With r²SCAN on r²SCAN+rVV10 geometries, we obtain for P3̅m1 HfS₂ with Cl at 6.2×10²⁰ cm⁻³ on 2.08% of S sites (bulk layered crystal, periodic array of neutral dopants, at the undoped r2SCAN+rVV10 lattice) (remark: not checked against measurements) a Δ_SOC(EF − EC) for the undoped host with rigid bands at the same electron concentration n of 0.000 eV. With rev-vdW-DF2, we obtain for the band of the Si-O stretch of OH bonded to Si (mixed with the bend of OH bonded to Si; motion of the slab's own bonds; one mode per cell) at the reacting site after the step O-MoOCl3* + H2S → O-MoOCl2(SH)* + HCl (earlier: MoOCl4 binds at O-H and loses Cl as HCl) on α-cristobalite SiO₂(101) surface with 4.9 single silanol groups per nm² (1.6 nm² cell) (remark: not checked against measurements; the product may have lower forms) an absolute IR intensity A per cell (E-field perpendicular to the surface) of 5.2 km/mol.